First-principles data

DFT-r2SCAN run on yttrium scandium gallium nitride (YScGa2N4) in I-4m2, No. 119 finished: volume = 12 Å3/atom
MGGAC run on ordered InP0.875As0.125 in Fmm2, No. 42 finished: CBM effective mass = 0.11 m_e
PET-OMat-S (machine-learned potential) run on GeO4V in Pmmn, No. 59 finished: shear sound speed (polycrystalline) = 4.779 km s⁻¹, Debye characteristic temperature from elastic data = 734.7 K
MACE-MPA-0 (machine-learned potential) run on magnesium platinum silicide (MgPt2Si2) in Cmcm, No. 63 finished: formation energy from the elements = -0.7 eV per atom
DFT-r2SCAN run on BrCl3Fr3Rb in Amm2, No. 38, on the lattice of Fr3KBrCl3 finished: calculated direct gap Eg,dir = 4.762 eV
DFT (LDA) run on Br2Cl2K2Mg in I4/mmm, No. 139 finished: volume = 26 Å3/atom
r2SCAN+rVV10 run on zirconium vanadium titanium silicide (ZrVTi2Si4) in Pmmm, No. 47 (remark: doubtful: it includes the strain energy of another functional's geometry) finished: formation energy from the elements = -0.5 eV per atom
SG4 run on Al3Se2S in C2/c (remark: doubtful: it includes the strain energy of another functional's geometry) finished: energy relative to the Immm ordering = 0.913 meV atom⁻¹
r2SCAN-L run on Be2STe in Pmc21 finished: directional harmonic mean hole mass ⟨1/mh*⟩⁻¹ = 0.466 m_e
MACE-MPA-0 (machine-learned potential) run on hexagonal tungsten carbide in P-6m2, No. 187 finished: formation energy from the elements = -0.1 eV per atom; vs observed: formation enthalpy = -9.1 kcal/mol (hexagonal)
PET-OMat-S (machine-learned potential) run on Cd4Mg2SSe5 in P1, No. 1 finished: formation energy from the elements = -0.8 eV per atom
vdW-DF-C09 run on Cl2CrF in Immm, No. 71, +2% biaxial strain in the (001) plane finished: maximum spin magnetic moment on a single atom = 2.880 μ_B, E_strained − E_unstrained = 7.927 meV atom⁻¹, mean in-plane stress (negative in compression) = 3.461 GPa
r2SCAN0 run on cesium lanthanum cadmium chloride (CsLaCdCl6) in P312, No. 149 finished: calculated bandgap energy = 6.6 eV
MACE-MPA-0 (machine-learned potential) run on intermetallic Mn3Co2Ni7 in Pmmm, No. 47 finished: volume = 11 Å3/atom
MS-B86bl run on intermetallic CuNi4In in P-6m2, No. 187 finished: calculated bandgap energy = 0.0 eV
PET-OMat-S (machine-learned potential) run on Ti2SiGe in C2/m, -0.5% biaxial strain in the (100) plane finished: E_strained − E_unstrained = 0.284 meV atom⁻¹, mean in-plane stress (negative in compression) = -0.633 GPa
GW (G0W0 from HSE06) run on titanium platinum sulfide (Ti3PtS8) in R-3m, No. 166, +3% biaxial strain in the (0001) plane finished: calculated direct gap Eg,dir = 1.348 eV
PET-OMAD-S (machine-learned potential) run on SnGeSe2 in P4/mmm finished: volume = 24 Å3/atom
DFT-r2SCAN run on scandium titanium nitride (ScTi3N4) in P6_3/mmc, No. 194 finished: volume = 10 Å3/atom
r2SCAN+D3(BJ) run on Ga2In4Se3Te3 in P3m1, No. 156, -2.4% biaxial strain in the (0001) plane finished: E_strained − E_unstrained = 10.08 meV atom⁻¹, mean in-plane stress (negative in compression) = -2.231 GPa
DFT-HSE06 run on niobium chromium nitride (NbCrN) in P4/nmm, No. 129 finished: bulk modulus = 318 GPa
LAK run on fcc elemental silver, +1.5% biaxial strain in the (111) plane finished: density of states within about 0.2 eV of the Fermi energy = 0.276 states/eV per atom, average band velocity magnitude at EF = 14.45 10⁵ m/s
DFT-r2SCAN run on intermetallic Mg4Pt3Hg in P4/mmm, No. 123 finished: volume = 16 Å3/atom
DFT-PBEsol run on tantalum tin silicide (Ta3SnSi) in Cmmm, No. 65, on the lattice of Zr3SnSi finished: ⟨dNN⟩ = 2.727 Å, d_avg (Ta site to first-shell neighbours) = 3.062 Å
MACE-MPA-0 (machine-learned potential) run on ordered Sr2Zn0.5Cd0.5Si2OS6 in P-4, No. 81, +2% uniaxial strain along [100] finished: E_strained − E_unstrained = 1.616 meV atom⁻¹, σ_uniaxial (tensile > 0) = 1.100 GPa
PET-MAD-S 1.6+D3(BJ) (machine-learned potential) run on Br4I2K2Te in C2/m, No. 12 finished: min. optical phonon freq. at Γ (imag. as negative) = 29.40 cm-1
DFT-HSE06 run on ordered TiRhAs0.25P0.75 in P-43m, No. 215 finished: lattice parameter a = 5.727 Å, theoretical density = 6.816 g/cm^3, ⟨dNN⟩ = 2.469 Å
HISS run on orthorhombic B2CU finished: density of states within about 0.2 eV of the Fermi energy = 0.255 states/eV per atom
DFT-PBEsol run on intermetallic RhCoNi2Cu2 in Cm, No. 8 finished: magnetic moment = 0.5 Bohr magnetons per atom
DFT-r2SCAN run on In6Al2P3As5 in R3m finished: CBM effective mass = 0.06 m_e
DFT-PBEsol run on Ag2GeS3 in Cmc2_1, No. 36 finished: CBM effective mass = 0.11 m_e
DFT-PBEsol run on Ni7Al2 in P-3m1 finished: volume = 11 Å3/atom